Simulation summary

* Ba₂IrNiO₆ (Fm3̄m): r²SCAN+U sizes of spin moments (with spin-orbit coupling, Ni) 1.72 μB, sizes of spin moments (with spin-orbit coupling, Ir) 1.05 μB, sizes of spin moments (with spin-orbit coupling, O) 0.19 μB